Computed values

NbMoN in P4/nmm, no. 129, (100) face, 12.3 Å thin film; PET-OMAD-S (machine-learned potential); surface energy per unit area: 3.1 J/m^2
Ce2Si7 in Cmmm, no. 65, (110) face, 17.1 Å thin film; MACE-MPA-0 (machine-learned potential); surface energy per unit area: 1.0 J/m^2
Y6Rh5Cu in Cmmm, no. 65, (010) face, 7.2 Å thin film; r2SCAN; surface energy per unit area: 1.4 J/m^2
Zr3C in R-3m, (11-20) surface, 9.7 Å film; PET-MAD-S 1.6 (machine-learned potential); surface energy per unit area: 2.2 J/m^2
LaAu2ZnGa2 in P-3m1, no. 164, (10-10) face, 11.4 Å thin film; r2SCAN; surface energy per unit area: 1.2 J/m^2
Fr2AsOF5 in I4mm, no. 107, (100) face, 9.5 Å thin film; PET-MAD-S 1.6 (machine-learned potential); surface energy per unit area: 0.2 J/m^2
wurtzite cadmium oxide, (11-20) face, 3.6 Å thin film; PBEsol+D3; surface energy per unit area: 1.1 J/m^2; vs measured: CdO (Fm-3m): mean surface energy = 0.5 J/m² (rough surface enthalpy from heat of dissolution of powder, heat of solution calorimetry)
ZrAu2Al in Fm-3m, no. 225, (110) face, 7.0 Å thin film; HSEsol (remark: doubtful: it includes the strain energy of another functional's geometry); surface energy per unit area: 1.6 J/m^2
ordered InP0.4As0.6 in C2, no. 5, (100) face, 4.7 Å thin film; PBEsol; surface energy per unit area: 0.9 J/m^2
LaCo2AsN in Cmcm, no. 63, (100) face, 5.6 Å thin film; r2SCAN+rVV10; surface energy per unit area: 1.9 J/m^2
RbLiSe in P4/nmm, (100) surface, 6.8 Å film; PBEsol; surface energy per unit area: 0.4 J/m^2
NbW in Amm2, (010) surface, 11.2 Å film; HSE06 (remark: doubtful: it includes the strain energy of another functional's geometry); surface energy per unit area: 3.5 J/m^2